{"compound": "SrIr2B2", "space_group": "Fddd", "system": "Ga substituting for B, 1 in 12", "method": "HSE06", "density of states N(E) averaged over approximately EF ± 0.4 eV [states/eV per atom]": 0.128}
{"compound": "CoNi2Cu", "space_group": "P4/mmm", "method": "PET-OMat-S (machine-learned potential)", "lowest optical phonon frequency at Γ (imaginary shown as negative) [cm^-1]": 142.1}
{"compound": "LiNiF3", "space_group": "R-3", "system": "neutral Ni-on-Li antisite, 40-atom cell", "method": "HSE06", "calculated largest energy gap near the Fermi level [eV]": 1.699, "calculated ε(lowest unoccupied) − ε(highest occupied) [eV]": 0.527, "net spin magnetic moment per cell [μB]": 1, "highest spin moment of any atom [μB]": 1.778}
{"compound": "K₂CdSn", "space_group": "Cmcm", "system": "neutral interstitial Cd (Cdᵢ), 32-atom cell, μi = μi(pure element)", "method": "r2SCAN+D3(BJ)-ATM", "remark": "doubtful: it includes the strain energy of another functional's geometry", "formation energy E_f [eV]": 1.1}